Simulation summary

According to r²SCAN+rVV10, zinc blende AlN with Dy on 4.17% of the cation sites (stress-free, one quasi-random Al46Dy2N48 cell) has an average Bader charge per Al atom of 2.49 e, an average Bader charge per Dy atom of 1.85 e and an average Bader charge per N atom of -2.46 e.
At the r²SCAN+rVV10 level, wz-Al$_{0.67}$Sc$_{0.33}$N with a cation-site Ga concentration of 16.7% (zero external stress, random alloy modelled by one Al$_{24}$Sc$_{16}$Ga$_8$N$_{48}$ SQS) shows an average Bader charge per Al atom of 2.49 e, an average Bader charge per Sc atom of 1.88 e, an average Bader charge per Ga atom of 1.64 e and an average Bader charge per N atom of -2.15 e.
At the r²SCAN+rVV10 level, wz-AlN with a cation-site La concentration of 8.33% ((0001) epitaxial film, 0% biaxial strain, alloy modeled by one Al$_{44}$La$_4$N$_{48}$ SQS) shows an average Bader charge per Al atom of 2.49 e, an average Bader charge per La atom of 1.81 e and an average Bader charge per N atom of -2.44 e.
At the r²SCAN+rVV10 level, cubic (B1) Al$_{0.75}$Sc$_{0.25}$N with 2.08% cation-site Mg and 2.08% anion-site O substitution (zero external stress, random alloy modelled by one Al$_{35}$Sc$_{12}$MgN$_{47}$O SQS) shows an average Bader charge per Al atom of 2.53 e, an average Bader charge per Sc atom of 1.90 e, an average Bader charge per Mg atom of 1.72 e, an average Bader charge per N atom of -2.37 e and an average Bader charge per O atom of -1.60 e.
At the r²SCAN+rVV10 level, polar orthorhombic ZrO$_2$ (space group Pca2_1) with 6.25% of the cations replaced by Al and 6.25% by Ta (zero external stress, random alloy modelled by one Zr$_{28}$Al$_2$Ta$_2$O$_{64}$ SQS) shows an average Bader charge per Al atom of 2.60 e, an average Bader charge per Zr atom of 2.69 e, an average Bader charge per Ta atom of 3.04 e and an average Bader charge per O atom of -1.35 e.
At the r²SCAN+rVV10 level, Be-Sn co-doped wurtzite AlN with 25% Be and 25% Sn on the cation sites (zero external stress, random alloy modelled by one Al$_{24}$Be$_{12}$Sn$_{12}$N$_{48}$ SQS) shows an average Bader charge per Al atom of 2.49 e, an average Bader charge per Be atom of 1.73 e, an average Bader charge per Sn atom of 2.03 e and an average Bader charge per N atom of -2.19 e.
At the r²SCAN+rVV10 level, wz-AlN with a cation-site B concentration of 4.17% ((0001) epitaxial film, 0% biaxial strain, alloy modeled by one Al$_{46}$B$_2$N$_{48}$ SQS) shows an average Bader charge per Al atom of 2.50 e, an average Bader charge per B atom of 2.19 e and an average Bader charge per N atom of -2.49 e.
According to r²SCAN+rVV10, Hf$_{0.5}$Zr$_{0.5}$O$_2$:Al,F (P21/c monoclinic) with 3.12% cation-site Al and 1.56% anion-site F (zero external stress, random alloy modelled by one Zr$_{16}$Hf$_{15}$AlO$_{63}$F SQS) has an average Bader charge per Al atom of 2.60 e, an average Bader charge per Hf atom of 2.72 e, an average Bader charge per Zr atom of 2.68 e, an average Bader charge per O atom of -1.36 e and an average Bader charge per F atom of -0.83 e.
According to r²SCAN+rVV10, Mg-Zr co-doped wurtzite AlN with 8.33% Mg and 8.33% Zr on the cation sites (zero external stress, random alloy modelled by one Al$_{40}$Mg$_4$Zr$_4$N$_{48}$ SQS) has an average Bader charge per Al atom of 2.50 e, an average Bader charge per Mg atom of 1.70 e, an average Bader charge per Zr atom of 2.29 e and an average Bader charge per N atom of -2.41 e.
According to r²SCAN+rVV10, wurtzite Al0.67Sc0.33N with Mg on 8.33% of the cation sites and Ti on 8.33% of the cation sites (stress-free, one quasi-random Al24Sc16Ti4Mg4N48 cell) has an average Bader charge per Al atom of 2.49 e, an average Bader charge per Sc atom of 1.88 e, an average Bader charge per Ti atom of 2.03 e, an average Bader charge per Mg atom of 1.70 e and an average Bader charge per N atom of -2.18 e.
According to r²SCAN+rVV10, Mg-Ti co-doped wurtzite AlN with 4.17% Mg and 4.17% Ti on the cation sites (zero external stress, random alloy modelled by one Al$_{44}$Mg$_2$Ti$_2$N$_{48}$ SQS) has an average Bader charge per Al atom of 2.50 e, an average Bader charge per Mg atom of 1.69 e, an average Bader charge per Ti atom of 2.05 e and an average Bader charge per N atom of -2.45 e.
According to r²SCAN+rVV10, wz-Al$_{0.67}$Sc$_{0.33}$N with a cation-site Lu concentration of 2.08% (zero external stress, random alloy modelled by one Al$_{31}$Sc$_{16}$LuN$_{48}$ SQS) has an average Bader charge per Al atom of 2.49 e, an average Bader charge per Sc atom of 1.88 e, an average Bader charge per Lu atom of 1.90 e and an average Bader charge per N atom of -2.28 e.